According to r2SCAN meta-GGA, PtAuSn2 (Pmmn) has a volume-normalised absorption cross-section of a small spherical particle in water over 400–700 nm of 15 μm²/μm³ and a volume-normalised absorption cross-section of a small spherical particle in water over 700–1350 nm of 4.9 μm²/μm³. According to r2SCAN meta-GGA, CaMg14Hf (P-6m2) has a volume-normalised absorption cross-section of a small spherical particle in water over 400–700 nm of 13 μm²/μm³ and a volume-normalised absorption cross-section of a small spherical particle in water over 700–1350 nm of 2.5 μm²/μm³. At the r2SCAN meta-GGA level, Ni4AuS8 (F-43m) shows a volume-normalised absorption cross-section of a small spherical particle in water over 400–700 nm of 19 μm²/μm³ and a volume-normalised absorption cross-section of a small spherical particle in water over 700–1350 nm of 5.3 μm²/μm³. At the r2SCAN meta-GGA level, LiPd6Be5 (Immm) shows a volume-normalised absorption cross-section of a small spherical particle in water over 400–700 nm of 20 μm²/μm³ and a volume-normalised absorption cross-section of a small spherical particle in water over 700–1350 nm of 5.7 μm²/μm³. At the r2SCAN meta-GGA level, BaSrIn2 (Pmm2) shows a volume-normalised absorption cross-section of a small spherical particle in water over 400–700 nm of 20 μm²/μm³ and a volume-normalised absorption cross-section of a small spherical particle in water over 700–1350 nm of 6.7 μm²/μm³. According to r2SCAN meta-GGA, Ca2YPt2 (P4/mbm) has a volume-normalised absorption cross-section of a small spherical particle in water over 400–700 nm of 21 μm²/μm³ and a volume-normalised absorption cross-section of a small spherical particle in water over 700–1350 nm of 5.9 μm²/μm³. According to r²SCAN+rVV10, Sb4As3Se (Pm) has a volume-normalised absorption cross-section of a small spherical particle in water over 400–700 nm of 8.1 μm²/μm³ and a volume-normalised absorption cross-section of a small spherical particle in water over 700–1350 nm of 2.2 μm²/μm³. According to r2SCAN meta-GGA, MgMoRu2 (P4/mmm) has a volume-normalised absorption cross-section of a small spherical particle in water over 400–700 nm of 8.1 μm²/μm³ and a volume-normalised absorption cross-section of a small spherical particle in water over 700–1350 nm of 2.9 μm²/μm³.